Calculated properties

aluminum nitride AlN, Mg-O pair (Mg(Al)–O(N)), charge +1, spin 1/2, about Cs symmetry, nucleus: Al with 4 N at 1.87 to 1.91 Å, 1.91 Å from the atom with the most spin, mean of 2 alike
functional: DD-PBE0 on HSE06 geometries
remark: the isotropic part lacks core polarization
isotropic component of the aluminum-27 hyperfine interaction: -25.5 MHz
²⁷Al anisotropic hyperfine constant b (A∥ = a + 2b): 0.94 MHz

theta-Al2O3, Hf-Mg pair (Hf(Al)–Mg(Al)), charge -1, spin 1/2, on the Al site with 6 O at a mean 1.93 Å and the Al site with 6 O at a mean 1.93 Å, about C1 symmetry, nucleus: Al with 4 O at 1.75 to 1.79 Å, 3.0 Å from the atom with the most spin
functional: DD-PBE0 on HSE06 geometries
remark: the isotropic part lacks core polarization
isotropic component of the aluminum-27 hyperfine interaction: 12.9 MHz
²⁷Al anisotropic hyperfine constant b (A∥ = a + 2b): 6.00 MHz